DFT-HSE06 gives KSeO2H in P21/m (remark: doubtful) a m_e* of 0.76 mₑ.
DFT-HSE06 gives Zn2SeTe in P3m1 a m_e* of 0.14 mₑ.
DFT-PBEsol predicts that BaCaBiSbO6 in R3 has a m_e* of 0.49 mₑ.
DFT-r2SCAN predicts that Ba6TiO8 in Fm-3m has a m_e* of 0.65 mₑ.
DFT-HSE06 predicts that MgZn2SeTeS in Cm has a m_e* of 0.16 mₑ.
SCAN+rVV10 gives ZnIn2SiO6 in R-3 a m_e* of 0.26 mₑ.
DFT-PBEsol gives Li2InAlS2Se2 in P1 a m_e* of 0.30 mₑ.
DFT-r2SCAN gives SnZrICl5 in P1 (remark: doubtful: this method may have relaxed the cell to another structure than the given one) a m_e* of 1.38 mₑ.
DFT-PBEsol gives Cs2PdH6 in Fm-3m a m_e* of 1.03 mₑ.
MS0 predicts that Ag2InGaO4 in P-6m2 has a m_e* of 0.32 mₑ.
DFT-PBEsol gives KHClI in Pm a m_e* of 0.40 mₑ.
r2SCAN+D4 gives MgCd6O7 in Imm2 a m_e* of 0.10 mₑ.
r2SCAN+rVV10 gives CdAg2SnS4 in I-4 a m_e* of 0.13 mₑ.
DFT-r2SCAN gives Ga4Sn2TeS in I-4 (remark: doubtful: the gap is so narrow that the bands may be inverted) a m_e* of 0.03 mₑ.
DFT-PBEsol predicts that Cs2AcLaTeS3 in Pm (remark: doubtful) has a m_e* of 0.56 mₑ.
DFT-r2SCAN gives Al2STe2 in Imm2 (remark: doubtful) a m_e* of 0.36 mₑ.
DFT-r2SCAN gives Cd2Hg2S3Se in Pmm2 a m_e* of 0.06 mₑ.
DFT-r2SCAN predicts that Sr2ZrPbO6 in R3 (remark: doubtful) has a m_e* of 0.47 mₑ.
DFT-r2SCAN predicts that CsAgPbF6 in P312 has a m_e* of 1.03 mₑ.
DFT-PBEsol gives Li2YScSe4 in P2/m (remark: doubtful) a m_e* of 0.48 mₑ.
HLE16 predicts that In5Al2As7 in R3m has a m_e* of 0.04 mₑ.
DFT-r2SCAN gives NaAgC2 in P4/mmm a m_e* of 0.36 mₑ.
DFT-PBEsol gives K4GaI5 in I4 a m_e* of 0.51 mₑ.
PBEsol+D3 gives InBPSb in R3m a m_e* of 0.31 mₑ.